The (0001) surface of Sm2Mg2Zn15 [R-3m] was studied in r²SCAN (remark: on the SmZn3 side of (0001), next to Sm and Zn), where its barrier to splitting adsorbed N2 in r2SCAN equals 1.46 eV, its barrier to splitting gaseous N2 in r2SCAN equals 1.01 eV and its transition-state energy for splitting N2 in r2SCAN equals 1.005 eV.
The (10-10) surface of DyFe2Al [P-3m1] was studied in r²SCAN (remark: on (10−10), next to Dy and Fe), where its barrier to splitting adsorbed N2 in r2SCAN equals 0.81 eV, its energy of N2's fragments side by side in r2SCAN equals -3.18 eV and its transition-state energy for splitting N2 in r2SCAN equals -0.835 eV.
Within r²SCAN, a (131)-oriented surface of Al2Mn3Ge [No. 65] (remark: on (131), next to Al and Mn) is found to have a barrier to splitting adsorbed N2 in r2SCAN of 1.48 eV, a barrier to splitting gaseous N2 in r2SCAN of 1.31 eV, an energy of N2's fragments side by side in r2SCAN of -0.65 eV and a transition-state energy for splitting N2 in r2SCAN of 1.312 eV.
Within r²SCAN, a (010)-oriented surface of BeFe5 [No. 65] (remark: on the Fe side of (010), next to Fe) is found to have a barrier to splitting adsorbed N2 in r2SCAN of 1.52 eV, a barrier to splitting gaseous N2 in r2SCAN of 0.54 eV, an energy of N2's fragments side by side in r2SCAN of -1.01 eV and a transition-state energy for splitting N2 in r2SCAN of 0.544 eV.